Computed values

## Ru(CH2CHCH2)(ad) + O(ad) → Ru(ad) + CH2CHCH2O(ad) on Ru(0001)
r²SCAN+rVV10//rev-vdW-DF2 results
remark: this method puts whole depositions too far uphill
ΔE_rxn (species adsorbed separately): 0.94 eV